antifluorite magnesium germanide(111) surface, film thickness 7.4 Å
functional: LDA
remark: doubtful: it includes the strain energy of another functional's geometry
surface energy: 0.68 J/m²

vanadium cobalt nickel silicide (VCoNiSi3) [No. 160], (11-20)-oriented surface, film thickness 3.8 Å
functional: PBEsol
surface energy: 2.21 J/m²

zirconium platinum silicide (ZrPtSi) [No. 62], (001)-oriented surface, film thickness 7.5 Å
functional: LDA
remark: doubtful: it includes the strain energy of another functional's geometry
surface energy: 2.82 J/m²

B11 TiCu(100) surface, film thickness 6.3 Å
functional: LDA
surface energy: 2.72 J/m²

PbSnOF2(100) surface [No. 59], film thickness 11.9 Å
functional: PBE+D3
remark: doubtful: it includes the strain energy of another functional's geometry
surface energy: 0.41 J/m²

rock-salt manganese(II) oxide(001) surface, film thickness 8.7 Å
functional: PBEsol
remark: not the ground state
surface energy: 0.63 J/m²

Hf-Au compound Hf2Au [No. 139], (001)-oriented surface, film thickness 17.3 Å
functional: PET-OMat-S (machine-learned potential)
surface energy: 2.34 J/m²

hexagonal indium nitride(11-20) surface, film thickness 7.1 Å
functional: PBE
surface energy: 1.23 J/m²

Na2Te [Fm-3m], (111) surface, 8.2 Å film
functional: LDA
surface energy: 0.24 J/m²

Ag-Cu-Sn compound AgCu2Sn [No. 40], (100)-oriented surface, film thickness 6.7 Å
functional: PBEsol+D3(BJ)
remark: doubtful: it includes the strain energy of another functional's geometry
surface energy: 1.79 J/m²

Au-Cu-Sn compound AuCu2Sn [No. 40], (100)-oriented surface, film thickness 6.5 Å
functional: PBEsol
surface energy: 1.03 J/m²

In2GaPAs2 [P3m1], (11-20) surface, 6.3 Å film
functional: PBE
surface energy: 0.47 J/m²